Q: What does HSE06 with spin–orbit coupling give for In0.25Ga0.75As0.75Sb0.25/Al0.5Ga0.5As0.375Sb0.625 on InP(001)?
A: The conduction band step from In$_{0.25}$Ga$_{0.75}$As$_{0.75}$Sb$_{0.25}$ to Al$_{0.5}$Ga$_{0.5}$As$_{0.375}$Sb$_{0.625}$ is 0.811 eV, the valence band step from Al$_{0.5}$Ga$_{0.5}$As$_{0.375}$Sb$_{0.625}$ to In$_{0.25}$Ga$_{0.75}$As$_{0.75}$Sb$_{0.25}$ is -0.00203 eV, the calculated energy gap of In$_{0.25}$Ga$_{0.75}$As$_{0.75}$Sb$_{0.25}$ is 0.534 eV and the calculated energy gap of Al$_{0.5}$Ga$_{0.5}$As$_{0.375}$Sb$_{0.625}$ is 1.34 eV.

Q: What does HSE06 with spin–orbit coupling give for the interface of InGaAs (In fraction 0.5) with In$_{0.25}$Al$_{0.3125}$Ga$_{0.4375}$As$_{0.6875}$P$_{0.3125}$ on a (001) In$_{0.375}$Ga$_{0.625}$As substrate?
A: The conduction band step from In$_{0.5}$Ga$_{0.5}$As to In$_{0.25}$Al$_{0.3125}$Ga$_{0.4375}$As$_{0.6875}$P$_{0.3125}$ is 0.537 eV, the valence band step from In$_{0.25}$Al$_{0.3125}$Ga$_{0.4375}$As$_{0.6875}$P$_{0.3125}$ to In$_{0.5}$Ga$_{0.5}$As is 0.244 eV, the calculated energy gap of In$_{0.5}$Ga$_{0.5}$As is 0.708 eV and the calculated energy gap of In$_{0.25}$Al$_{0.3125}$Ga$_{0.4375}$As$_{0.6875}$P$_{0.3125}$ is 1.49 eV.

Task: estimate the a dielectric-dependent hybrid with spin–orbit coupling result for the interface of NaSbO$_3$ with NaTaO$_3$ on a (001) SrTiO$_3$ substrate (remark: this method failed a lab check: barrier for electrons).
Answer: conduction band step from NaSbO$_3$ to NaTaO$_3$ 1.51 eV

Task: estimate the HSE06 with spin–orbit coupling result for the interface of InGaAs (In fraction 0.75) with Al$_{0.625}$Ga$_{0.375}$As$_{0.5}$Sb$_{0.5}$ on a (001) In$_{0.25}$Al$_{0.75}$As substrate.
Answer: conduction band step from In$_{0.75}$Ga$_{0.25}$As to Al$_{0.625}$Ga$_{0.375}$As$_{0.5}$Sb$_{0.5}$ 0.997 eV, valence band step from Al$_{0.625}$Ga$_{0.375}$As$_{0.5}$Sb$_{0.5}$ to In$_{0.75}$Ga$_{0.25}$As -0.0798 eV, calculated energy gap of In$_{0.75}$Ga$_{0.25}$As 0.468 eV and calculated energy gap of Al$_{0.625}$Ga$_{0.375}$As$_{0.5}$Sb$_{0.5}$ 1.39 eV

Q: What does a dielectric-dependent hybrid with spin–orbit coupling give for the interface of NaNbO$_3$ with NaSbO$_3$ on a (001) LaAlO$_3$ substrate (remark: this method failed a lab check: barrier for electrons)?
A: The conduction band step from NaNbO$_3$ to NaSbO$_3$ is -0.278 eV.

Task: estimate the HSE06 with spin–orbit coupling result for the interface of In$_{0.1875}$Ga$_{0.8125}$As$_{0.25}$Sb$_{0.75}$ with In$_{0.4375}$Al$_{0.25}$Ga$_{0.3125}$As$_{0.1875}$Sb$_{0.8125}$ on a (001) GaSb substrate.
Answer: conduction band step from In$_{0.1875}$Ga$_{0.8125}$As$_{0.25}$Sb$_{0.75}$ to In$_{0.4375}$Al$_{0.25}$Ga$_{0.3125}$As$_{0.1875}$Sb$_{0.8125}$ 0.267 eV, valence band step from In$_{0.4375}$Al$_{0.25}$Ga$_{0.3125}$As$_{0.1875}$Sb$_{0.8125}$ to In$_{0.1875}$Ga$_{0.8125}$As$_{0.25}$Sb$_{0.75}$ 0.0320 eV, calculated energy gap of In$_{0.1875}$Ga$_{0.8125}$As$_{0.25}$Sb$_{0.75}$ 0.313 eV and calculated energy gap of In$_{0.4375}$Al$_{0.25}$Ga$_{0.3125}$As$_{0.1875}$Sb$_{0.8125}$ 0.612 eV

Q: What does HSE06 with spin–orbit coupling give for the interface of CdTe with Zn$_{0.4375}$Cd$_{0.0625}$Mg$_{0.5}$Te on a (001) CdTe substrate?
A: The conduction band step from CdTe to Zn$_{0.4375}$Cd$_{0.0625}$Mg$_{0.5}$Te is 0.625 eV, the valence band step from Zn$_{0.4375}$Cd$_{0.0625}$Mg$_{0.5}$Te to CdTe is 0.224 eV, the calculated energy gap of CdTe is 1.27 eV and the calculated energy gap of Zn$_{0.4375}$Cd$_{0.0625}$Mg$_{0.5}$Te is 2.11 eV.

Q: What does a dielectric-dependent hybrid with spin–orbit coupling give for CaSnO3/AgNbO3 on BaHf0.25Ti0.75O3(001) (remark: this method failed a lab check: barrier for electrons)?
A: The conduction band step from CaSnO$_3$ to AgNbO$_3$ is -0.894 eV.